Zn2Se3O7 in P1 by r2SCAN+rVV10 → D_calc 4.33 g/cm3, cohesive energy E_c 3.67 eV per atom
Al2RuMn in P4/mmm by r2SCAN → D_calc 6.38 g/cm3, E_compound − E_competing phases 4 meV per atom, cohesive energy E_c 4.75 eV per atom, N(E_F) 0.23 per eV per atom
NbTi2GeC2 in P63/mmc by r2SCAN → D_calc 6.24 g/cm3, E_compound − E_competing phases -18 meV per atom, cohesive energy E_c 6.68 eV per atom, N(E_F) 0.35 per eV per atom
Hg2Ra3 in P4/mbm by r2SCAN → D_calc 7.83 g/cm3, E_compound − E_competing phases 35 meV per atom, cohesive energy E_c 1.44 eV per atom, N(E_F) 1.23 per eV per atom
Mg5BeP4 in P-3m1 by r2SCAN → D_calc 2.32 g/cm3, E_compound − E_competing phases 83 meV per atom, cohesive energy E_c 3.27 eV per atom
wurtzite AlP by r2SCAN → D_calc 2.34 g/cm3, E_compound − E_competing phases 5 meV per atom, cohesive energy E_c 4.23 eV per atom [measured: AlP (F-43m): cohesive energy = 4.26 eV per atom (bulk 3D crystal); AlP (cubic, F-43m): density = 2.4 g/cm³ (300 K)]
Ca5Tl4Cs6Cl20 in P1 by r2SCAN+rVV10 → D_calc 3.56 g/cm3, cohesive energy E_c 3.76 eV per atom
Ni4Ho3CaB16 in Pm by r2SCAN → D_calc 6.86 g/cm3, E_compound − E_competing phases 66 meV per atom, N(E_F) 0.26 per eV per atom
CdLa in Pmma by PBEsol → D_calc 7.57 g/cm3, N(E_F) 0.90 per eV per atom
LiNa4IO6 in C2/m by r2SCAN → D_calc 3.82 g/cm3, E_compound − E_competing phases 5 meV per atom, cohesive energy E_c 3.52 eV per atom
PdAgRb3O4 in Cmcm by r2SCAN → D_calc 5.02 g/cm3, E_compound − E_competing phases -22 meV per atom, cohesive energy E_c 3.32 eV per atom
VInO4 in I41/amd by r2SCAN → D_calc 5.20 g/cm3, E_compound − E_competing phases 61 meV per atom, cohesive energy E_c 5.29 eV per atom [measured: VInO4 (phase not stated): density = 4.61 g/cm³ (crystalline phase)]
AcPdH3 in Pm-3m by r2SCAN → D_calc 9.09 g/cm3, cohesive energy E_c 3.44 eV per atom, N(E_F) 0.18 per eV per atom
La2NI2Br in Ibam by r2SCAN → D_calc 5.62 g/cm3, E_compound − E_competing phases 8 meV per atom, cohesive energy E_c 4.73 eV per atom
PtTh in Cmcm by r2SCAN → D_calc 14.37 g/cm3, E_compound − E_competing phases -135 meV per atom, cohesive energy E_c 7.12 eV per atom, N(E_F) 0.61 per eV per atom
L-SbOF by r2SCAN+D4 → D_calc 5.14 g/cm3, E_compound − E_competing phases 32 meV per atom
Hg3PoF6 in P1 by optB86b-vdW → D_calc 7.63 g/cm3, E_compound − E_competing phases 27 meV per atom
Ti2BiKO6 in Pmc21 by PBEsol → D_calc 6.01 g/cm3 [measured: K0.5Bi0.5TiO3 (alloy, tetragonal, P4mm): density = 5.77 g/cm³ (ceramic, 298 K, X-ray density, powder XRD Rietveld)]
NaCa3N in P3m1 by r2SCAN → D_calc 1.75 g/cm3, cohesive energy E_c 2.92 eV per atom
KNaSn2O3 in Cm by PBEsol → D_calc 4.14 g/cm3
Nb5Si3B in P63/mcm by r2SCAN → D_calc 6.99 g/cm3, E_compound − E_competing phases -6 meV per atom, cohesive energy E_c 6.57 eV per atom, N(E_F) 0.46 per eV per atom
Ni2KSb2 in I4/mmm by r2SCAN → D_calc 5.63 g/cm3, E_compound − E_competing phases 71 meV per atom, cohesive energy E_c 3.31 eV per atom, N(E_F) 0.60 per eV per atom
TlRh2P2 in I4/mmm by r2SCAN → D_calc 7.84 g/cm3, E_compound − E_competing phases 84 meV per atom, cohesive energy E_c 4.50 eV per atom, N(E_F) 0.33 per eV per atom
ordered Hf0.5Ti0.5Ga in P4/mmm by PBE → D_calc 8.85 g/cm3, E_compound − E_competing phases 84 meV per atom, cohesive energy E_c 4.64 eV per atom, N(E_F) 0.70 per eV per atom